DFT-r2SCAN predicts that Tb3Si2S8I (space group C2/c) has a specific heat at constant volume at 298 K of 0.335 J g⁻¹ K⁻¹.